First-principles data

PET-OMat-S (machine-learned potential) gives InMn2WB4 in Pmmm, No. 47 a lowest optical-branch frequency at the BZ center (negative for an imaginary mode) of 65.07 cm-1.
r²SCAN-L gives CuAg2FeO4 in P2/m, No. 10 a magnetic moment of 0.24 μB/atom.
PET-OMat-S (machine-learned potential) gives NbAlSr2O6 in Fm-3m, No. 225 (+1.5% biaxial strain in the (111) plane) a mean atomic volume of 12.5 Å3/atom.
PBEsol predicts that CdNiMg2 in Fm-3m, No. 225 (on the lattice of Mg2NiCu) has a B0 of 137 GPa.
r2SCAN gives Al5NAs2Sb2 in Cm a mean density of states in a window of roughly ±0.2 eV centred on EF of 0.064 states/eV per atom.
LDA predicts that PbSiC2 in Pmm2, No. 25 (at 2 GPa) has a mean atomic volume of 14.3 Å3/atom.
r²SCAN+rVV10 predicts that In4AuLiSr2 in Amm2, No. 38 has a mean density of states in a window of roughly ±0.2 eV centred on EF of 0.382 states/eV per atom.
B1WC predicts that Hg2Cd3S5 in Imm2, No. 44 (+1.5% biaxial strain in the (001) plane) has a calculated smallest direct gap of 1.100 eV.
r²SCAN+rVV10 gives SnCd2MgS4 in Imm2, No. 44 a calculated smallest direct gap of 0.180 eV.
evGW0@r²SCAN predicts that MgCa5Te5S in Cm, No. 8 (-1.5% biaxial strain in the (100) plane) has a calculated smallest direct gap of 3.613 eV.
r2SCAN gives CuNiRh6 in C2/m, No. 12 a mean atomic volume of 13.2 Å3/atom.
PBEsol predicts that Pb2SnNb3O9 in Cmmm (+2.25% shear strain between [100] and [001]) has a mean density of states in a window of roughly ±0.4 eV centred on EF of 0.358 states/eV per atom, a strain energy of 0.344 meV atom⁻¹ and a shear stress of 0.422 GPa.
optB86b-vdW+SOC gives Mn2N in Pnnm (+2% biaxial strain in the (001) plane) a magnetic moment of 1.44 μB/atom.
HSE06 gives AuV2Ta6 in Immm, No. 71 a heat of formation of -0.05 eV/atom.
r2SCAN gives MgCs2I4 in P2_1/m, No. 11 a Hill-averaged shear modulus GH of 3.43 GPa, an E_Hill of 8.91 GPa, a νH of 0.299, a longitudinal sound velocity vl (polycrystalline) of 1.780 km/s and a polycrystalline shear wave velocity of 0.952 km/s.
HSEsol predicts that TiRaSeO6 in P312, No. 149 (at 6 GPa) has a calculated smallest direct gap of 3.284 eV.